First-principles data

We ran DFT (r2SCAN) on monoclinic Sr2LaTaO6 (strontium lanthanum tantalum oxide) [P2_1/c, monoclinic] and found that its elastic constant (C44) is 62.2 GPa, its elastic constant (C55) is 52.6 GPa, its elastic constant (C66) is 68.8 GPa, its elastic constant (C15) is -3.0 GPa, its elastic constant (C25) is 15.0 GPa and its elastic constant (C35) is -15.3 GPa.
When monoclinic InTaI6 (indium tantalum iodide) [C2/m, monoclinic] is calculated with r2SCAN+rVV10, the states at Fermi level with spin-orbit coupling is 0.06 per eV per atom.
When monoclinic EuFr2P2O7 [C2/c, monoclinic] is calculated with hybrid DFT (HSE06), the calculated band gap is 2.60 eV.
We ran r2SCAN shifted to the HSE06 gap on monoclinic CaZr2F10 (calcium zirconium fluoride) [C2/c, monoclinic] and found that its onset of direct absorption at 1 per μm is 8.63 eV, its calculated onset above band gap is 0.43 eV, its onset of direct absorption at 10 per μm is 8.98 eV, its direct absorption at 589 nm is 0.00 per μm and its efficiency of an ideal solar cell 0.5 μm thick by direct absorption is 0.0 %.